Calculated properties

zinc-blende GaP [No. 216], tellurium-for-phosphorus substitution next to a vacancy on the phosphorus sublattice (Te_P–V_P), charge state 0 / r2SCAN / average Bader charge of 2 P atoms 4.0 Å from the defect center: -0.79 e / Ga Bader charge (one atom, 4.3 Å from the defect center): 0.76 e / average Bader charge of 3 P atoms 5.0 Å from the defect center: -0.79 e / P Bader charge (one atom, 5.4 Å from the defect center): -0.79 e / Ga Bader charge (one atom, 5.6 Å from the defect center): 0.79 e